{"formula": "CaN", "sg": "C2/m", "xc": "r2SCAN", "44 component of the elastic stiffness tensor in Voigt notation [GPa]": 42.4, "55 component of the elastic stiffness tensor in Voigt notation [GPa]": 38.2, "66 component of the elastic stiffness tensor in Voigt notation [GPa]": 24.9, "15 component of the elastic stiffness tensor in Voigt notation [GPa]": 14.0, "25 component of the elastic stiffness tensor in Voigt notation [GPa]": -1.1, "35 component of the elastic stiffness tensor in Voigt notation [GPa]": 27.8}